DFT results

* Ni4SrO8(01-15) surface [R-3m]: r2SCAN+U specific surface energy 0.87 J m-2
* stannite ZnCu2GeSe4 [I-42m]: DFT-r2SCAN mass density 5.54 g/cm³, signed distance to the hull of all other phases (positive above) 8 meV atom⁻¹, atomisation energy per atom 3.34 eV atom⁻¹; vs measured: density = 5.54 g/cm³ (tetragonal stannite, calculated from X-ray cell)